Ca2FeCo3Si2P2 (C2), -2.4% biaxial strain in the (001) plane by r2SCAN -> longest Fe–neighbour distance in the first coordination sphere 2.222 Å, out-of-plane strain ε_⊥ for the (001) orientation 1.056 %
InTe (Fm-3m, cubic), -2.4% isotropic strain within the (111) plane by rSCAN -> DOS near E_F (about ±0.2 eV) 0.460 states/eV per atom, average v_F 9.750 10⁵ m/s, E(ε) − E(0) 7.158 meV/atom, average of the two in-plane principal stresses (tension taken as positive) -1.726 GPa
In2ScGaN4 (R3m) by PET-OMAD-S+D3(BJ) (machine-learned potential) -> average κ_L at 300 K 5.916 W m-1 K-1, κ_L (⊥ c, 300 K) 6.246 W m-1 K-1, lattice thermal conductivity (κ_xx + κ_yy + κ_zz)/3 at 300 K with one isotope per element 5.926 W m-1 K-1
In (Cmcm, orthorhombic) by N12 -> theoretical band gap 0.00 eV [lab value: In (I4/mmm): band gap 0 eV (a metal, no gap)]
Nb4InB2P (P-6m2, hexagonal) by PBEsol -> elastic tensor component C33 311.6 GPa, elastic tensor component C44 144.1 GPa, ν_H 0.246, longitudinal acoustic velocity (polycrystalline average) 6.604 km/s, transverse elastic wave velocity in the polycrystal 3.834 km/s, Debye temperature from elastic wave velocities 513.2 K
Ti2MoAlN2 (Imm2), at 8 GPa by PET-MAD-S 1.6 (machine-learned potential) (remark: without LO-TO splitting) -> ω_max(Γ) 714 1/cm
W2RuPt (I4/mmm, tetragonal) by PBEsol -> average volume per atom 14.7 Å³/atom
Ag3BiS2Te2 (C2, monoclinic) by r2SCAN -> minimum optical phonon frequency ω_min at the Γ point (imaginary modes negative) 24.30 1/cm